First-principles data

a tetragonal P42/nmc ZrO2 (100) film sandwiched between Ni(001) electrodes under short-circuit conditions (8 cation planes thick, clamped to the polar phase's lattice, pseudocubic indices, fourfold axis in the plane along the polar phase's long axis, fcc Ni strained to fit the film, abrupt single-domain model) was studied in r2SCAN+rVV10 (remark: not checked against measurements), where its energy relative to the same capacitor with a polar film equals 54 meV per formula unit and its part of the energy relative to the polar capacitor that comes from the two interfaces and the field equals 0.20 J/m².